{"formula": "SiO2/Si3N4 interface", "case": "Si atom (bonded to 1 O at 1.62 Å and 3 N at 1.75 to 1.77 Å; 3.6 Å from the defect's centre; 1.6 Å into the amorphous Si3N4 from the interface) at an N vacancy with added Cl (charge 0; 1.9 Å into the amorphous SiO2 from the interface) in a stack", "xc": "PBEsol ΔSCF on HSE06 geometries", "remark": "atoms' shifts narrowly missed their lab check; one small model of the interface; atoms move off their sites; the frozen core made Si's shifts 12% too large in test molecules", "Si 2p core-level shift relative to the same atom in the defect-free structure [eV]": 0.22, "initial-state term of ΔEB(Si 2p) relative to the same atom in the defect-free model [eV]": 0.39, "final-state contribution to the Si 2p core-level shift relative to the same atom without the defect [eV]": -0.17}
{"formula": "the reaction CH3C(CH2)NH2* → CH3C(CH)NH2* + H* on Pt(111)", "xc": "RPBE//rev-vdW-DF2", "intrinsic activation energy of the surface step, from the adsorbed reactant [eV]": 1.03, "ETS relative to the gas-phase reactant [eV]": 0.34}
{"formula": "TiN(001)/a-Al2O3/TiN(001) stack", "case": "Ti atom (bonded to 6 N at 2.01 to 2.26 Å; bonded to the added N; in the electrode's outer plane) at N on O's site (2.1 Å into the amorphous Al2O3 from the electrode's outer plane) in a stack", "xc": "r²SCAN ΔSCF", "remark": "atoms' shifts narrowly missed their lab check; one small model of the interface; the stack has a lower, rebuilt form", "Fermi-level-referenced Ti 2p3/2 binding energy (calibrated with one measured line) [eV]": 455.49, "Ti 2p XPS peak shift on the binding-energy scale, measured from the mean position inside the defect-free electrode [eV]": 0.31}
{"formula": "the transition state of the gas-phase protolysis WH2Cp2 + (CH3)3CNH2 → WH((CH3)3CNH)Cp2 + H2", "case": "singlet path", "xc": "ωB97X-D3(BJ)", "hydrogen–hydrogen separation in the developing bond [angstrom]": 1.55, "forming H···H Mayer bond order": 0.27}